DFT (r2SCAN) gives tetragonal InCa₄O₅ [I4/m, no. 87] a Fermi-level DOS projected onto Ca 3d orbitals (per eV per Ca atom) of 0.013, a Fermi-level DOS projected onto In 5s orbitals (per eV per In atom) of 0.37, a Fermi-level DOS projected onto In 5p orbitals (per eV per In atom) of 0.043 and a Fermi-level DOS projected onto O 2p orbitals (per eV per O atom) of 0.059.
DFT (r2SCAN) gives orthorhombic Al₇Cu₅Sc [Imm2, no. 44] a Fermi-level DOS projected onto Sc 3d orbitals (per eV per Sc atom) of 0.67, a Fermi-level DOS projected onto Cu 3d orbitals (per eV per Cu atom) of 0.063 and a Fermi-level DOS projected onto Al 3p orbitals (per eV per Al atom) of 0.19.